Simulation summary

When PbTe (Fm-3m) is measured, the shear modulus is 22 GPa (cubic, 293 K, polycrystal average from single-crystal data), the Young's modulus is 56 GPa (cubic, polycrystal, 293 K), the C11 is 107.95 GPa (altaite, 298 K), the C12 is 7.7 GPa (300 K) and the C44 is 13 GPa (rock salt, 300 K). We ran GGA-PBE on rock-salt lead telluride and found that its VRH shear modulus G is 24.09 GPa, its VRH-averaged elastic modulus E is 59.84 GPa, its C11 is 104.8 GPa, its C12 is 5.61 GPa and its C44 is 14.17 GPa.

In experiments on ZnO (P63mc), the shear modulus is 44 GPa (wurtzite, ceramic), the Young's modulus is 120 GPa (303 K), the C11 is 209.7 GPa (zincite, single crystal, 298 K), the C12 is 117.7 GPa (wurtzite, 298 K) and the C13 is 101.3 GPa (hexagonal, single crystal, 293 K, ultrasonic). When wurtzite zinc oxide is calculated with PBE+D4, the VRH shear modulus G is 39.40 GPa, the VRH-averaged elastic modulus E is 107.8 GPa, the C11 is 193.8 GPa, the C12 is 116.2 GPa and the C13 is 102.0 GPa.